Computed values

DFT-LDA predicts that ZrO₂ with the monoclinic P21/c structure, Al acceptors on 6.25% of the cation sublattice, O-site vacancies (1.56%) providing charge compensation (epitaxial constraint: polar phase (001), biaxial strain -2%, orientation of lowest energy for this phase, 1 SQS, Zr₃₀Al₂O₆₃) (remark: not checked against measurements) has a mean static dielectric constant at fixed strain of 19.2, a static permittivity normal to the film at fixed strain, with its long axis along the film's normal and its twofold axis in the film's plane of 16.5, an average high-frequency dielectric constant ε∞ of 5.21, a lowest principal static κ at fixed strain of 15.8, an intermediate principal component of the static permittivity tensor (clamped) of 19.9 and a greatest principal value of the static relative permittivity tensor at zero strain change of 21.9.
r2SCAN+rVV10 predicts that polar orthorhombic (Pca21) HfO2 ((011) film at +3% biaxial strain) (remark: not checked against measurements) has a mean static dielectric constant at fixed strain of 25.0, a through-thickness static dielectric constant at fixed strain of 24.3, an average high-frequency dielectric constant ε∞ of 4.70, a static dielectric constant along the long a axis at fixed strain of 20.6, a clamped static relative permittivity along b of 26.9 and a static dielectric constant along the polar c axis at fixed strain of 27.5.
r2SCAN+rVV10 gives monoclinic (P21/c) ZrO2 with Nb on 6.25% of the cation sites and N on 3.12% of the anion sites (stress-free, one quasi-random Zr30Nb2O62N2 cell) a mean static dielectric constant at fixed strain of 20.8, a lowest principal static κ at fixed strain of 16.4, an intermediate principal component of the static permittivity tensor (clamped) of 22.4 and a greatest principal value of the static relative permittivity tensor at zero strain change of 23.5.
GGA-PBEsol predicts that TiO₂ in the rutile structure with Nd on 2 of the Ti sites and 1 O site left vacant in 16 formula units (stress-free P1 phase, most stable arrangement tested, ideal rutile frame with a ≤ b, single-domain state at fixed strain and 0 K) (remark: the same calculation in r2SCAN+rVV10 missed its lab check; the rutile cell is partly reconstructed; the rutile cell can't hold a distortion that may lower it; the cell is polar, so this may be a frozen ferroelectric's response; undoped rutile TiO2 comes out much too soft) has a mean static dielectric constant ε0 of 67.6, a total (electronic + ionic) dielectric constant along a of 45.8, a static κ along the b axis of 58.0 and a static k value in the c direction of 99.1.